First-principles data

orthorhombic LaGd5IrSe2 (Amm2) by DFT-HSE06 -> mean density of states in a window of roughly ±0.2 eV centred on E_F 0.686 states/eV per atom, spin polarisation in the vicinity of the Fermi level -11.85 %, maximum spin magnetic moment on a single atom 7.364 μB